Crystal, System, Theory, Remark, "Initial-state energy, EIS, with the lone neutral dangling bond and H₂ in the gas phase as the energy zero [eV]", Apparent activation energy relative to the separated neutral dangling bond and gas-phase H₂ [eV], EFS relative to neutral DB + H₂(g) [eV], "ΔE of reaction, isolated reactants to isolated products [eV]"
Si dangling bond with one O and two C back-bonds close to the interface between a SiO₂ overlayer and 3C-SiC(001), "0.7 Å into the 3C-SiC from interface 1, total charge 0, reaction: Si• + H2 → Si-H + H", LC-ωPBE, one path at one site in one model; the same calculation in HSE06 missed its lab check, 0.31, 1.00, 0.87, 0.67